{"compound": "NpNa5O6", "space_group": "C2/m", "system": "under biaxial strain of +2.25% in the (100) plane, other dimensions fixed", "method": "PBEsol", "hole mass (harmonic mean over directions) [m_e]": 3.260, "energy relative to the unstrained cell [meV/atom]": 5.155, "mean in-plane stress, positive in tension [GPa]": 2.691}
{"compound": "Zn2Cu9", "space_group": "C2/m", "method": "r²SCAN", "lattice constant a [Å]": 13.01, "lattice constant b [Å]": 3.613, "lattice constant c [Å]": 5.715, "density [g/cm³]": 9.002, "mean distance to the nearest neighbour [Å]": 2.534, "β of the conventional cell [°]": 105.2}
{"compound": "C4H6N6O3", "space_group": "C2/c", "system": "+2.4% biaxial strain in the (001) plane", "method": "rVV10", "remark": "doubtful", "hole mass (harmonic mean over directions) [m_e]": 6.344}
{"compound": "Be4ZnSeTe4", "space_group": "Imm2", "method": "r²SCAN", "electron effective mass [electron masses]": 0.35}
{"compound": "ScInSnTe4", "system": "atomically thin sheet", "method": "vdW-DF-cx", "remark": "doubtful", "work function [eV]": 4.81}
{"compound": "Zr3RhFe2Al3", "space_group": "P-62m", "method": "r²SCAN", "bulk modulus [GPa]": 153}
{"compound": "Lu2Sr3O5Te", "space_group": "P4/mmm", "method": "SevenNet-l3i5 (machine-learned potential)", "elastic constant C44 [GPa]": 22.10, "Poisson's ratio (Hill average)": 0.323, "longitudinal speed of sound in a polycrystal [km/s]": 4.319, "transverse speed of sound in a polycrystal [km/s]": 2.209, "elastic Debye temperature [K]": 275.4}
{"compound": "Nb2Ta2SrO11", "space_group": "Cm", "method": "HSE06", "computed band gap [eV]": 4.78}
{"compound": "rutile-type nickelous fluoride", "method": "PBEsol+U", "remark": "not the ground state", "magnetic moment [μB per atom]": 0.67}
{"compound": "ZrSiS4", "space_group": "I4_1/amd", "method": "LDA", "computed smallest direct gap [eV]": 1.611}
{"compound": "ReV2S6", "space_group": "Cm", "system": "under uniaxial strain of +0.75% in the [010] direction", "method": "r²SCAN+rVV10", "density of states within about 0.2 eV of the Fermi level [states/eV per atom]": 0.409, "energy relative to the unstrained cell [meV/atom]": 0.577, "uniaxial stress, positive in tension [GPa]": 1.475}
{"compound": "Al5CuIrTi", "space_group": "P3m1", "system": "(0001)-plane biaxial strain: +2%", "method": "r²SCAN", "strain normal to the (0001) plane [%]": -2.180}